First-principles data

O vacancy with added H near the amorphous ZrO₂/amorphous Al₂O₃ interface (0.1 Å into the amorphous Al2O3 from interface 1) was studied in HSE06 hybrid DFT (remark: one site in one model; includes a wider rearrangement of the stack; a lower structure may be missing; the passivant doesn't stay bonded at the defect; its depth differs with its charge; not checked against measurements), where its binding energy versus interstitial H 4.7 Å into amorphous Al₂O₃, positive if bound, p-type limit with EF at the a-ZrO₂ VBM equals 0.34 eV.